DFT results

Compound & Space group & System & Functional & Result \\
\hline
CoRhScSi$_2$ & No. 5 & uniaxial strain ∥ [100]: -0.5% & DFT-PBEsol & mean atomic volume 14.2 Å³ per atom \\
Ni$_3$Pt$_2$CoFe$_2$ & No. 47 & external pressure of 16 GPa & revTPSS & near-Fermi-level density of states (DOS, window half-width ≈ 0.2 eV) 0.567 states/eV per atom; electron spin polarization in an energy window around E$_F$ -39.61 %; largest local spin magnetic moment μ$_{spin}$ 2.935 μ_B \\